| Compound | Space group | Method | Remark | ΔE_mix vs. I4/mmm Hf₂Ru and I4/mmm Ti₂Ru [meV/atom] |
|---|---|---|---|---|
| ordered Hf₀.₅Ti₁.₅Ru | Amm2 | MS0 | doubtful: it includes the strain energy of another functional's geometry | 15.80 |